{"compound": "S/Cu(110) at a coverage of 16.7 atoms/nm²", "system": "recoil ejection of S from the surface, kick along the outward normal to the S atom, which has 4 S-Cu bonds to the surface and is outermost, 0.72 nm² cell at 0 K", "method": "r2SCAN molecular dynamics", "remark": "not checked against measurements", "estimated outward kinetic energy Ek retained by the sulfur atom after ejection by a recoil of 5.734 eV [eV]": 0.03, "estimated outward kinetic energy Ek retained by the sulfur atom after ejection by a recoil of 7.446 eV [eV]": 2.05}